CdIn4As4Se (R3m) | MACE-MPA-0 (machine-learned potential) | B0: 50 GPa
WMoO6 (P4/mmm) | SevenNet-l3i5 (machine-learned potential) | B0: 205 GPa